Computed values

zinc-blende indium bismuthide by the RPA on a second structure type (on r2SCAN's orbitals) -> relative energy of the rock-salt form by the RPA 37 meV per atom
hexagonal actinium phosphide (AcP) in P6₃/mmc by the RPA on a second structure type (on r2SCAN's orbitals) -> relative energy of the rock-salt form by the RPA -250 meV per atom